[r2SCAN] Li3 S6 Sc1 U2 (C2/m, No. 12): E_f = -1.8 eV/atom
[HSE06] B2 Br2 I4 (Pm, No. 6): computed direct gap Eg^dir = 3.74 eV, computed electronic band gap Eg with SOC included = 3.39 eV, computed lowest direct bandgap including spin-orbit interaction = 3.45 eV
[r2SCAN] MnFe3 (P63/mmc): bare Drude plasma energy = 3.04 eV, minimum Drude plasma frequency over polarization directions = 2.81 eV, lowest plasmon energy ħω_pl = 13.59 eV, αs (opaque sample) = 38 %, daylight transmittance of a 10 nm film = 14 %, width of the photon-energy range with hyperbolic dispersion = 0.00 eV
[r2SCAN] Ag3 Ge2 Sc3 Si1 (P-62m, No. 189): Sc 3d projected DOS at the Fermi level (states/eV per Sc atom) = 0.33, Ag 4d projected DOS at the Fermi level (states/eV per Ag atom) = 0.016, Ge 4s projected DOS at the Fermi level (states/eV per Ge atom) = 0.001, Ge 4p projected DOS at the Fermi level (states/eV per Ge atom) = 0.024, Si 3p projected DOS at the Fermi level (states/eV per Si atom) = 0.14
[r2SCAN + spin-orbit coupling] O5 Pb3 (Cmce, No. 64): spin-orbit-induced spin splitting in the valence band = 0.00 meV, linear spin-splitting coefficient for holes = 0.00 eV Å, spin splitting ΔCB = 0.00 meV, spin-splitting coefficient αCB = 0.00 eV Å
[r2SCAN+rVV10 shifted to the HSE06 gap] Br5 Cl1 Tc1 Tl2 (I4mm, No. 107): static refractive index n(0) = 2.30, clamped-ion dielectric permittivity ε(∞) = 5.29, index of refraction at 589 nm = 2.49, double refraction at long wavelengths = 0.013, birefringence (λ = 589 nm) = 0.017, E_onset (direct absorption, α = 1/μm) = 2.73 eV
[r2SCAN] Hf6 Rh5 Ru1 (Cmmm, No. 65): worst-axis ρ0λ = 10.1 ×10⁻¹⁶ Ω m²
[HSE06] Br4 In2 Mn1 (Fddd, No. 70): computed direct gap Eg^dir = 3.39 eV
[r2SCAN+rVV10] tetragonal InTe: interband absorption edge = 1.10 eV, αs (opaque sample) = 58 %, daylight transmittance of a 10 nm film = 26 %, width of the photon-energy range with hyperbolic dispersion = 0.00 eV, avg. Im ε_inter for λ from 800 to 2500 nm = 1.2
[HSE06] LaCu3Rh4O12 (Im-3): computed Eg = 1.3 eV
[r2SCAN] CaCo2B2 (Fddd): ε2^inter(3 eV) = 10, ε2^inter(5 eV) = 6.0
[r2SCAN] Sc3MgAg4 (P4/mmm): cell volume per atom = 20 Å3/atom
[r2SCAN] Mg2 Ni1 Zr1 (P4mm, No. 99): cell volume per atom = 19 Å3/atom
[r2SCAN] FePd4Cu5 (P4/mmm): bare Drude plasma energy = 5.04 eV, minimum Drude plasma frequency over polarization directions = 4.63 eV, LSPR quality factor −ε′/ε″ (λ = 633 nm) = 0.33, αs (opaque sample) = 35 %, daylight transmittance of a 10 nm film = 21 %, width of the photon-energy range with hyperbolic dispersion = 0.00 eV
[r2SCAN] Ca2Zn3Ga4Si (P-4m2): average Bader volume of Ca = 14.3 Å^3, average Bader volume of Zn = 18.2 Å^3, average Bader volume of Ga = 20.3 Å^3, average Bader volume of Si = 21.5 Å^3
[HSE06] Bi4 O18 Sr2 Ti5 (P1, No. 1): computed direct gap Eg^dir = 3.94 eV, computed electronic band gap Eg with SOC included = 3.56 eV, computed lowest direct bandgap including spin-orbit interaction = 3.58 eV